Computed values

formula & space group & system & method & result \\
\hline
tetragonal Ta$_{4}$N$_{5}$ & I4/m, No. 87 & (001) face, 8.5 Å thin film & PBEsol & density of states within about 0.2 eV of the Fermi level 0.356 states/eV per atom \\
HfO2 & P-3m1 & As substituting for O, 1 in 18 & PBE+D3(BJ) & substitution energy 6.49 eV \\
monoclinic ordered Cd$_{0.75}$Zn$_{0.25}$Cl$_{2}$ & C2/m, No. 12 & nanosheet, 1 monolayer & PBE+D3(BJ) & mean distance to the nearest neighbour 2.576 Å; height between the outermost atoms 3.057 Å; lattice constant a 3.773 Å; lattice constant b 13.11 Å \\
orthorhombic Ba$_{3}$SnTi$_{2}$O$_{9}$ & Cmm2, No. 35 & neutral barium vacancy defect (site 2 of 2), periodic cell with 30 atoms & PBE & largest spin moment on one atom 0.001 μB \\